First-principles data

We ran ωB97M-V//PBE0-D3(BJ) on the gas-phase reaction SnCp2 + H2O → SnCp(OH) + CpH (remark: not checked against measurements) and found that its Gibbs free energy change of the reaction at 298 K and 1 bar is 16 kJ/mol, its Gibbs free energy change of the reaction at 500 K and 1 bar is 12 kJ/mol and its Gibbs free energy change of the reaction at 700 K and 1 bar is 7 kJ/mol. We ran ωB97M-V//PBE0-D3(BJ) on the gas-phase reaction AlMeCl2(C2H4) → AlMeCl2 + C2H4 (remark: this method missed its lab check) and found that its Gibbs free energy change of the reaction at 298 K and 1 bar is 1 kJ/mol, its Gibbs free energy change of the reaction at 500 K and 1 bar is -28 kJ/mol and its Gibbs free energy change of the reaction at 700 K and 1 bar is -57 kJ/mol.